Simulation summary

TiTaNbAl₉ (space group Cm, No. 8) by SevenNet-0 (machine-learned potential) → cell volume per atom 16.0 A^3/atom
NbVN2 (space group P3m1) by DFT (PBEsol) → density of electronic states g(E) within roughly 0.2 eV on either side of the Fermi level 0.534 states/eV per atom, average Fermi velocity 2.717 10⁵ m/s
Ru3Cu (space group P-6m2) by PET-OMAD-S (machine-learned potential) → C44 103.2 GPa, ν_VRH 0.286, longitudinal sound speed in the polycrystalline material 6.053 km s⁻¹, transverse elastic wave velocity in the polycrystal 3.311 km s⁻¹, θD from elastic constants 467.1 K
NiSi₂ (space group Fm3̄m, No. 225), ruthenium incorporated on the nickel sublattice, 1 in 8 by r2SCAN+rVV10 → density of electronic states g(E) within roughly 0.4 eV on either side of the Fermi level 0.245 states/eV per atom
PtNiTe₂(112̄0) surface (space group R3m, No. 160), 3.9 Å film by DFT (PBE) → VBM depth below vacuum 4.98 eV
Ga₂S₃(110) surface (space group Imm2, No. 44), 13.7 Å film by r2SCAN meta-GGA → VBM depth below vacuum 6.71 eV
LiC(100) surface (space group Immm, No. 71), 10.9 Å film by DFT (PBE) → VBM depth below vacuum 6.00 eV
BiSbBr₆ (space group R3, No. 146) by PET-OMAD-S+D3(BJ) (machine-learned potential) → bulk modulus 15 GPa
fluorite-type CoSi₂(111) surface (space group Fm3̄m, No. 225), 15.3 Å film by DFT (PBEsol) → computed bandgap energy 0.00 eV
Ga₄AlP₄As (space group Imm2, No. 44) by PBE+D3(BJ) (remark: doubtful: it includes the strain energy of another functional's geometry) → E_form -0.44 eV per atom
MgHg4Te5 (space group I-4m2), (100) surface, 4.6 Å film by DFT (PBEsol) → E_surf 0.18 J/m^2
KNaH2 (space group P4/mmm), (110) surface, 12.8 Å film by HSE06 hybrid DFT → EA 0.64 eV